| crystal | symmetry | functional | result |
|---|---|---|---|
| C₅H₄CuO₄ | P4₁2₁2 | r2SCAN+rVV10 | in-plane (ab) hole effective mass 14 m₀; hole eff. mass (c direction) 14 m₀ |
| α-osmium tetraphosphide | P2₁/c | DFT (r2SCAN) | m_h at 19° to [001] 0.38 m₀; hole effective mass at 19° from the normal to the bc plane 0.76 m₀; hole effective mass along b 1.4 m₀ |
| PrKS₂ | R-3m | r2SCAN+rVV10 | in-plane (ab) hole effective mass 0.71 m₀; hole eff. mass (c direction) 3.1 m₀ |
| CeSrK₂Se₄ | P2/m | r2SCAN+rVV10 | hole effective mass at 10° from the normal to the bc plane 0.83 m₀; hole effective mass along b 1.3 m₀; m_h at 10° to [001] 3.2 m₀ |
| RuCo₃La₄O₁₂ | P-1 | r2SCAN+U | hole effective mass at 5° from the normal to the bc plane 1.1 m₀; effective hole mass along a direction 5 degrees from the crystallographic b axis 1.2 m₀; hole eff. mass (c direction) 13 m₀ |
| K₂RbBr₃ | Immm | r2SCAN+rVV10 | hole mass along the a-axis 3.1 m₀; hole eff. mass (c direction) 3.1 m₀; hole effective mass along b 3.1 m₀ |
| AuRbSiH₆ | P1 | DFT (r2SCAN) | m_h* at 5° from [11−1] 4.5 m₀; m_h* at 19° from [1−10] 5.7 m₀; m_h* at 8° from [101] 11 m₀ |
| RuAcRa₂O₆ | R-3 | DFT (r2SCAN) | in-plane (ab) hole effective mass 3.7 m₀; hole eff. mass (c direction) 3.4 m₀ |
| Nd₂LaCs₃Se₆ | C2/m | r2SCAN+rVV10 | hole mass along the a-axis 0.65 m₀; hole effective mass along b 0.66 m₀; m_h* (⊥ ab plane) 3.5 m₀ |
| AgCsH₂ | I-42d | DFT (r2SCAN) | in-plane (ab) hole effective mass 2.2 m₀; hole eff. mass (c direction) 1.5 m₀ |
| CrHoO₄Br | C2/m | DFT (r2SCAN) | hole eff. mass (c direction) 0.31 m₀ |
| C₅H₅N₂NaO₄ | P-1 | r2SCAN+rVV10 | hole effective mass at 6° from the a axis 2.6 m₀; effective hole mass along a direction 6 degrees from the crystallographic b axis 4.6 m₀; m_h at 6° to the (001) plane normal 28 m₀ |
| UCa₅N₄ | C2/m | DFT (r2SCAN) | hole mass along the a-axis 3.1 m₀; hole effective mass along b 5.5 m₀; m_h* (⊥ ab plane) 26 m₀ |
| CaBaO₂ | Pnma | DFT (r2SCAN) | hole mass along the a-axis 0.73 m₀; hole effective mass along b 2.8 m₀; hole eff. mass (c direction) 8.8 m₀ |
| CoAgS₂ | R3m | DFT (r2SCAN) | in-plane (ab) hole effective mass 3.4 m₀; hole eff. mass (c direction) 1.3 m₀ |
| beta-antimony dioxide | C2/c | DFT (r2SCAN) | m_h* at 14° from [10−1] 0.82 m₀; m_h* at 29° from [101] 4.3 m₀; hole effective mass along b 6.4 m₀ |